DFT results

Crystal & System & Method & Remark & Result \\
\hline
α-cristobalite SiO$_{2}$(101) surface with 2.4 OSi(CH3)3 and 2.4 OH groups per nm² & surface C atom (bonded to 3 H, and to N of the adsorbate; 5.4 Å above the adsorbate-free surface's top heavy atom) beside reacted Sn(NMe2)4 (split into C4H12N2Sn (with no bond to the surface), C2H6N (on Si) and C3H9N (with CH3 from the slab, with no bond to the surface)), coverage 0.61 per nm² & r²SCAN on r²SCAN+rVV10 geometries & one of several forms of this termination; other products may be lower & C Bader charge (ground state) 0.32 e; Bader charge of C with the core hole (hole charge included) -0.79 e \\
low-density a-InGaZnO$_{4}$ (ρ = 5.24 g/cm³) & Zn atom (bonded to 4 O; 3.91 Å from the defect) at interstitial H (charge -1; as H on metal; nearest metals In at 1.9 Å, In at 2.1 Å, Ga at 3.1 Å, Zn at 3.3 Å and Zn at 3.5 Å) & HSE06 on r²SCAN geometries & such values missed their lab check; a learned potential made the glass; usually not the lowest form at this charge & zinc-67 quadrupolar coupling C_Q 23.1 MHz \\
substrate-free HfO$_{2}$ film 3 cation layers thick, cut parallel to the (001) plane of the monoclinic P21/c crystal & bare & r²SCAN+rVV10 & not checked against measurements; it may have no barrier to the lower form; only metastable & effective coordination number (ECoN) of cation layer 1 from the higher-vacuum-level surface 4.9; effective coordination number (ECoN) of cation layer 2 from the higher-vacuum-level surface 6.3; effective coordination number (ECoN) of cation layer 3 from the higher-vacuum-level surface 5.0 \\
otherwise H-passivated (110) surface of Si & band of the Si-H stretch of SiH bonded to Ge and two Si (one mode per cell) at the reacting site before the step GeH3* → GeH* + H2(g) (at two bonded surface atoms (Ge-GeH3 and Ge-H)), 1.3 nm² cell & r²SCAN+rVV10 & - & wave number (harmonic) 2149 cm⁻¹; ν$_{anh}$ (Morse estimate) 2070 cm⁻¹; harmonic frequency with H replaced by D 1546 cm⁻¹ \\
decomposition of surface-bound cyclo[C(C(C)(CH$_{3}$))CHCHC(CH$_{3}$)CHCH] to adsorbed cyclo[C(C(C)(CH$_{3}$))CHCHC(CH$_{2}$)CHCH] and adsorbed H over Ru(0001) & - & RPBE//rev-vdW-DF2 & not checked against measurements & surface reaction energy ΔE, each adsorbate in its own cell -0.12 eV \\